With r2SCAN meta-GGA, we obtain for NaLiZnS2 (P3m1) a formation energy from the elements of -1.27 eV per atom.
With r2SCAN meta-GGA, we obtain for RbAcTe2 (P63/mmc) (remark: without LO-TO splitting) an ω_max(Γ) of 136 cm^-1.
Calculations on MgZn5O6 (P31m) with r2SCAN meta-GGA yield a mh* (harmonic average over directions) of 0.731 m_e.
Calculations on MgCd5S3Se3 (P3m1) with DFT (PBEsol) yield a formation energy from the elements of -0.72 eV per atom.
With DFT (PBEsol), we obtain for AlBN2 (P-4m2) (+1% biaxial strain parallel to (001)) a mean atomic volume of 8.1 Å³/atom.
With PBEsol+D3(BJ), we obtain for ordered Al0.75In0.25Se2 (Cm) an electron effective mass of 0.60 m_e.
With DFT (PBEsol), we obtain for Ca2IrPtN2 (Pmmm) a DOS near EF (about ±0.2 eV) of 0.298 states/eV per atom, a G_VRH of 58.67 GPa, a Young's modulus (Voigt–Reuss–Hill average) of 151.9 GPa, a directionally averaged bare plasma frequency of 5.393 eV, a product of resistivity and electron mean free path, averaged over directions of 13.76 10⁻¹⁶ Ω m² and a ν (Hill average) of 0.294.
With optB88-vdW, we obtain for B4N2PAs (R3m) (remark: doubtful: it includes the strain energy of another functional's geometry) a formation energy from the elements of -0.18 eV per atom.